| Compound | Space group | Case | Theory | Remark | Result |
|---|---|---|---|---|---|
| cubic Rh-Pd compound Rh7Pd | #225 | - | r²SCAN | - | density of states within about 0.4 eV of the Fermi level 1.488 states/eV per atom |
| orthorhombic Ni-Zn-Al compound Ni5ZnAl2 | #65 | neutral point defect V_Zn, cell size N_atoms = 32 | DFT-LDA | - | density of states within about 0.4 eV of the Fermi level 0.647 states/eV per atom |
| hexagonal Ni-Cu compound Ni2Cu7 | #189 | - | MS0 | - | density of states within about 0.4 eV of the Fermi level 0.643 states/eV per atom |
| trigonal Mn6CN2 | #162 | neutral point defect H_i, cell size N_atoms = 27 | HSE | - | density of states within about 0.4 eV of the Fermi level 0.336 states/eV per atom; spin polarisation near the Fermi level -28.39 %; net spin moment of the cell 55.16 μB; largest spin moment on one atom 3.089 μB |
| monoclinic Li2CdCoN2 (lithium cadmium cobalt nitride) | #8 | - | r²SCAN+rVV10 | doubtful: a missing or small moment may come from starting with too little spin, or none | density of states within about 0.4 eV of the Fermi level 0.440 states/eV per atom |
| tetragonal PdNiGe (palladium nickel germanide) | #129 | point defect Sb_Pd, 1-in-8 replacement | HSE | - | density of states within about 0.4 eV of the Fermi level 0.282 states/eV per atom |
| tetragonal Fe-Co-Ni compound Fe8Co7Ni | #139 | neutral point defect V_Co (site 4 of 4), cell size N_atoms = 32 | r²SCAN+rVV10 | - | density of states within about 0.4 eV of the Fermi level 0.557 states/eV per atom; spin polarisation near the Fermi level -52.04 %; net spin moment of the cell 73.72 μB; largest spin moment on one atom 3.163 μB |
| rhombohedral La-Rh-Al compound La2Rh3Al | #166 | - | HSEsol | - | density of states within about 0.4 eV of the Fermi level 0.308 states/eV per atom |
| orthorhombic Y-Co-In compound Y3Co3In | #63 | neutral point defect Y_Co (next to 1 Co), cell size N_atoms = 42 | r²SCAN+rVV10 | - | density of states within about 0.4 eV of the Fermi level 0.787 states/eV per atom; spin polarisation near the Fermi level -24.14 %; net spin moment of the cell 13.61 μB; largest spin moment on one atom 1.650 μB |
| MgPrNi4 | F-43m | neutral Mg vacancy, 24-atom cell | GGA-PBEsol | - | density of states within about 0.4 eV of the Fermi level 1.837 states/eV per atom; spin polarisation near the Fermi level 68.29 %; net spin moment of the cell 4.356 μB; largest spin moment on one atom 1.669 μB |
| monoclinic Te6As7P | #6 | - | rev-vdW-DF2 | - | density of states within about 0.4 eV of the Fermi level 0.223 states/eV per atom; energy of mixing from Te3As4 and Te3P4 in the R-3m structure -0.678 meV/atom |
| hexagonal Yb-Pd-Pb compound YbPdPb | #189 | point defect Au_Pd (next to 3 Pb and 6 Yb), 11.1% Au substitution | mBEEF | - | density of states within about 0.4 eV of the Fermi level 0.454 states/eV per atom |